Simulation summary

Ca4Y3ScTe8 [R-3m] / r2SCAN+rVV10 / partial DOS of Ca 3d states at E$_F$ per eV and Ca atom 0.28 / partial DOS of Y 4d states at E$_F$ per eV and Y atom 1.03 / partial DOS of Sc 3d states at E$_F$ per eV and Sc atom 1.81 / partial DOS of Te 5s states at E$_F$ per eV and Te atom 0.004 / partial DOS of Te 5p states at E$_F$ per eV and Te atom 0.061